NiKBr3 (space group P63/mmc) by r2SCAN+rVV10 => largest atomic moment 1.52 μB, magnetisation 0.00 T, lead of parallel spins over the best other order -18 meV per magnetic atom
RhCoFe2 (space group P4/mmm) by DFT-PBE => largest atomic moment 3.01 μB, magnetisation 2.00 T, size of the spin polarisation at Fermi level 74 %, lead of parallel spins over the best other order 101 meV per magnetic atom